Calculated properties

CsAgCaTe2 (space group I-4m2) was studied in r2SCAN, where its static dielectric constant equals 9.8. Within r2SCAN, SnPbHf2O6 (space group R3m) is found to have a static dielectric constant of 28.9. Within PBEsol, La3GaO6 (space group Cmc2_1) (at a pressure of 12 GPa) is found to have a static dielectric constant of 14.4. Within PBEsol, aluminum monoxycarbide (Al2CO) (space group I-42d) is found to have a static dielectric constant of 11.5. In the lab, BaO2 (C11, I4/mmm) shows a static permittivity of 10.7 (at 2 MHz). barium peroxide (BaO2) (space group Immm) was studied in PBEsol, where its static dielectric constant equals 12.3. yttrium sulfide (Y2S3) (space group C2/m) was studied in r2SCAN, where its static dielectric constant equals 15.0. Within r2SCAN, K2TaNb5O16 (space group P1) is found to have a static dielectric constant of 21.3. magnesium boron nitride (Mg3BN3) (space group P6_3/m) was studied in PBEsol, where its static dielectric constant equals 12.6. Y2PbSnO6 (space group R-3) was studied in PBEsol, where its static dielectric constant equals 19.4. Cs2NaLiSe2 (space group P-4m2) was studied in PBEsol, where its static dielectric constant equals 10.5. Zn4SSe2Te (space group I-42m) (uniaxial strain ε = -2% along [001]) was studied in r2SCAN, where its static dielectric constant equals 9.7. BaPdO3 (space group C2/m) was studied in PBEsol, where its static dielectric constant equals 18.6.